First-principles data

* CdAg₄Sb₂ (#166): vdW-DF-C09 D(E) averaged from about 0.2 eV below to about 0.2 eV above E_F 0.331 states/eV per atom
* HfTe2, sheet: WC D(E) averaged from about 0.2 eV below to about 0.2 eV above E_F 0.250 states/eV per atom